Q: What does r²SCAN+U+rVV10 give for CsMgNiCl6 [C2, monoclinic]?
A: The nearest neighbours (Ni–Cl) is 2.25 Å, the nearest neighbours (Mg–Cl) is 2.42 Å and the nearest neighbours (Cs–Cl) is 3.39 Å.

Task: estimate the r2SCAN result for Pd2NiAl [I4/mmm, tetragonal].
Answer: states at the Fermi level per eV per atom of its element (Pd 4d) 0.27, states at the Fermi level per eV per atom of its element (Ni 3d) 1.73 and states at the Fermi level per eV per atom of its element (Al 3p) 0.26

Q: What does r2SCAN give for Ti4ZnSbN2 [P-6m2, hexagonal]?
A: The unscreened plasma energy of free electrons is 3.38 eV, the least unscreened plasma energy over polarisations is 1.90 eV, the lowest plasmon is 16.10 eV, the plasmonic quality −ε1/ε2 at 633 nm is 0.07, the sunlight absorbed by an opaque piece is 40 % and the daylight through a 10 nm film is 21 %.

Q: What does r2SCAN give for Cu2Al [I4/mmm, tetragonal]?
A: The interband ε2 (0.5 eV) is 15, the interband ε2 (0.75 eV) is 55, the interband ε2 (1 eV) is 33, the interband ε2 (1.25 eV) is 14, the interband ε2 (1.5 eV) is 8.4 and the interband ε2 (2 eV) is 9.2.

Q: What does r²SCAN+rVV10 give for Rb2TiPoS2 [Cmcm, orthorhombic]?
A: The electron mass (along c) is 0.35 m_e, the electron mass (along a) is 9.4 m_e and the electron mass (along b) is 10 m_e.

Q: What does r2SCAN give for La8RuAu5 [I-4, tetragonal]?
A: The electrons per atom (filled shells, Au 5d) is 9.5 and the band centre from the Fermi level (filled shells, Au 5d) is -5.10 eV.

Task: estimate the r2SCAN result for ZrTa2W [P4/mmm, tetragonal].
Answer: mean Bader charge (Zr) 0.83 e, mean Bader charge (Ta) -0.01 e and mean Bader charge (W) -0.82 e

Task: estimate the r²SCAN+rVV10 result for K3CeBi3S8 [R-3m, rhombohedral].
Answer: mean Bader basin volume (K) 21.6 Å³, mean Bader basin volume (Ce) 18.4 Å³, mean Bader basin volume (Bi) 22.1 Å³ and mean Bader basin volume (S) 33.3 Å³

Task: estimate the r2SCAN result for YCo2B2C [I4/mmm, tetragonal].
Answer: shear modulus 86.7 GPa, Young's modulus 226 GPa, Poisson ratio 0.30, density 6.20 g/cm³, hydrostatic bulk modulus 190 GPa and universal anisotropy index 0.49

Task: estimate the r2SCAN result for ScPt3Zn2 [P4/mmm, tetragonal].
Answer: electrons per atom (filled shells, Sc 3d) 1.9, band centre from the Fermi level (filled shells, Sc 3d) -2.96 eV, electrons per atom (filled shells, Pt 5d) 9.2, band centre from the Fermi level (filled shells, Pt 5d) -3.71 eV, electrons per atom (filled shells, Zn 3d) 10 and band centre from the Fermi level (filled shells, Zn 3d) -7.55 eV

Q: What does r2SCAN give for CoNi5Ir6 [Immm, orthorhombic]?
A: The states at Fermi level with spin-orbit coupling is 0.88 per eV per atom and the cohesive energy with spin-orbit coupling is 5.44 eV/atom.

Task: estimate the r2SCAN result for V2CSe [P63/mmc].
Answer: nearest neighbours (V–C) 2.08 Å and nearest neighbours (V–Se) 2.59 Å

Task: estimate the r²SCAN shifted to the HSE06 gap result for Tb3ONSe2 [C2/m] (remark: 4f levels left out).
Answer: onset of direct absorption at 1 per μm 3.26 eV, computed onset above band gap 0.32 eV, onset of direct absorption at 10 per μm 3.54 eV, direct absorption at 589 nm 0.00 per μm and efficiency of an ideal solar cell 0.5 μm thick by direct absorption 2.7 %

Task: estimate the r2SCAN result for SrPtSn4 [Cmcm, orthorhombic].
Answer: field gradient Vzz (Sr) -2.09 ×10²¹ V/m², field gradient's asymmetry (Sr) 0.24, quadrupole coupling size (Sr) 15.4 MHz and highest NQR line (Sr) 2.56 MHz

Task: estimate the r²SCAN+rVV10 result for Tl2PbThSe4 [P2/m].
Answer: electrons per atom (filled shells, Tl 6s) 1.9, band centre from the valence band top (filled shells, Tl 6s) -4.75 eV, electrons per atom (filled shells, Tl 6p) 0.9, electrons per atom (filled shells, Pb 6s) 1.9, band centre from the valence band top (filled shells, Pb 6s) -7.19 eV and electrons per atom (filled shells, Pb 6p) 1.6

Task: estimate the r2SCAN result for Ag8AlSn2 [P-1, triclinic].
Answer: mean Bader charge (Ag) -0.16 e, mean Bader charge (Al) 0.86 e and mean Bader charge (Sn) 0.19 e

Task: estimate the r2SCAN result for NbMnB2 [Pnma, orthorhombic].
Answer: shear modulus 178 GPa, Young's modulus 434 GPa, Poisson ratio 0.22, density 7.13 g/cm³, hydrostatic bulk modulus 254 GPa and universal anisotropy index 0.13

Q: What does r2SCAN give for Y2Pd4ZnAl3 [P-4m2]?
A: The bulk modulus is 101 GPa.

Task: estimate the r2SCAN result for Sc2WRu5B2 [P4/mbm, tetragonal].
Answer: energy of formation -0.57 eV/atom

Task: estimate the r2SCAN result for CaCu2Zn2 [I4/mmm, tetragonal].
Answer: shear modulus 21.7 GPa, Young's modulus 59.3 GPa, Poisson ratio 0.37, density 5.74 g/cm³, hydrostatic bulk modulus 73.1 GPa and universal anisotropy index 0.92

Task: estimate the r2SCAN result for V2Pt9Zn [P4/mmm, tetragonal].
Answer: energy of formation -0.51 eV/atom

Q: What does r2SCAN give for Na2Mg2RuH8 [Pbam, orthorhombic]?
A: The shear modulus is 31.3 GPa, the Young's modulus is 76.0 GPa, the Poisson ratio is 0.21, the density is 2.49 g/cm³, the hydrostatic bulk modulus is 43.2 GPa and the universal anisotropy index is 0.39.

Q: What does r2SCAN give for RbNaOsF6 [P312, trigonal]?
A: The mean Bader charge (Rb) is 0.94 e, the mean Bader charge (Na) is 0.91 e, the mean Bader charge (Os) is 2.34 e and the mean Bader charge (F) is -0.70 e.

Q: What does r²SCAN+rVV10 give for RbBa2NpS5 [Immm, orthorhombic]?
A: The distance to the next valence band of its spin is 0.28 eV.

Task: estimate the r²SCAN+rVV10 result for BaZnS2 [Pnma, orthorhombic].
Answer: mean Bader basin volume (Ba) 26.9 Å³, mean Bader basin volume (Zn) 14.1 Å³ and mean Bader basin volume (S) 30.9 Å³

Task: estimate the r²SCAN+rVV10 result for La6Ge2PSe3 [C2/m, monoclinic].
Answer: unscreened plasma energy of free electrons 2.73 eV, least unscreened plasma energy over polarisations 2.60 eV, lowest plasmon 11.84 eV, sunlight absorbed by an opaque piece 67 %, daylight through a 10 nm film 53 % and width of hyperbolic range 0.00 eV

Task: estimate the r²SCAN+rVV10 result for BaAcAlSe4 [P2_1/m, monoclinic].
Answer: energy above hull 8 meV/atom, cohesive energy 4.91 eV/atom, density 5.64 g/cm³ and formation energy with spin-orbit coupling -1.962 eV/atom

Task: estimate the r2SCAN result for Ba2Mg3Ag2 [C2/m, monoclinic].
Answer: energy of formation -0.18 eV/atom

Q: What does r2SCAN give for Mg6PtAg2 [P-3m1, trigonal]?
A: The resistivity times mean free path along worst axis is 12.1 ×10⁻¹⁶ Ω m².

Q: What does r2SCAN give for Na2CuV2O4F6·2H2O [P2_1/c, monoclinic]?
A: The elastic constant (C46) is -4.0 GPa.

Q: What does r2SCAN give for V4Rh5Sb5 [I-4]?
A: The mean Bader charge (V) is 1.20 e, the mean Bader charge (Rh) is -1.08 e and the mean Bader charge (Sb) is 0.12 e.

Q: What does r²SCAN+rVV10 give for C12H8Cl6O2 [P-1, triclinic]?
A: The energy of formation is -0.20 eV/atom.